Computed values

| formula | symmetry | system | theory | remark | result | observed |
|---|---|---|---|---|---|---|
| Sn<sub>2</sub>Si<sub>3</sub>C<sub>4</sub>Ge | P3m1 | biaxially strained by -2.25% in the (0001) plane, cell otherwise fixed | DFT (LDA) | - | density of electronic states g(E) within roughly 0.2 eV on either side of the Fermi level 0.143 states/eV per atom | - |
| fcc titanium | - | - | revPBE | - | density of electronic states g(E) within roughly 0.2 eV on either side of the Fermi level 1.766 states/eV per atom; ⟨v<sub>F</sub>⟩ 3.262 10⁵ m/s; Hill shear modulus 35.20 GPa; VRH-averaged elastic modulus E 94.78 GPa; elastic modulus C<sub>11</sub> 123.8 GPa; elastic modulus C<sub>12</sub> 92.16 GPa | Ti (P63/mmc): shear modulus = 44.8 GPa (polycrystal, annealed); Ti (α (hcp), P63/mmc): Young's modulus = 107 GPa (298 K) |
| NaTl-type lithium aluminide | - | - | DFT-PBEsol | - | density of electronic states g(E) within roughly 0.2 eV on either side of the Fermi level 0.175 states/eV per atom; ⟨v<sub>F</sub>⟩ 5.648 10⁵ m/s | - |
| CdGa<sub>2</sub>As<sub>2</sub> | Cmmm | - | DFT-PBE | doubtful | density of electronic states g(E) within roughly 0.2 eV on either side of the Fermi level 0.377 states/eV per atom | - |
| Cu<sub>2</sub>Au | P6<sub>3</sub>/mmc | P = 6 GPa | WC | - | density of electronic states g(E) within roughly 0.2 eV on either side of the Fermi level 0.272 states/eV per atom | - |
| rock-salt HfC | Fm-3m | +3% biaxial strain in the (110) plane, other dimensions held | PBE+SOC | - | density of electronic states g(E) within roughly 0.2 eV on either side of the Fermi level 0.143 states/eV per atom | - |
| NiAs-type molybdenum mononitride | P6<sub>3</sub>/mmc | - | DFT-PBE | - | density of electronic states g(E) within roughly 0.2 eV on either side of the Fermi level 0.840 states/eV per atom; ⟨v<sub>F</sub>⟩ 3.554 10⁵ m/s | - |
| Hf3Zr4Sn | Pmm2 | +4.5% uniaxial strain along [001], other dimensions held | RPBE | - | density of electronic states g(E) within roughly 0.2 eV on either side of the Fermi level 1.003 states/eV per atom | - |
| Mg2AgZn | Fm-3m | at 8 GPa | DFT (LDA) | - | density of electronic states g(E) within roughly 0.2 eV on either side of the Fermi level 0.248 states/eV per atom; ⟨v<sub>F</sub>⟩ 13.10 10⁵ m/s | - |
| CsCl-type MgPd | Pm-3m | - | BLYP | - | density of electronic states g(E) within roughly 0.2 eV on either side of the Fermi level 0.439 states/eV per atom; ⟨v<sub>F</sub>⟩ 8.608 10⁵ m/s | - |
| TaVCN | R3m | - | DFT-PBE | - | density of electronic states g(E) within roughly 0.2 eV on either side of the Fermi level 0.442 states/eV per atom; ⟨v<sub>F</sub>⟩ 4.589 10⁵ m/s | - |
| MgY4ScIr2 | R-3m | - | DFT (LDA) | - | density of electronic states g(E) within roughly 0.2 eV on either side of the Fermi level 0.890 states/eV per atom | - |